DFT results

When Ga2TeSe2 (I41md) is calculated with HSE06 hybrid DFT, the computed VBM–CBM gap is 2.52 eV.

When InGaBr4 (Pnna) is calculated with HSE06 hybrid DFT, the computed VBM–CBM gap is 3.24 eV.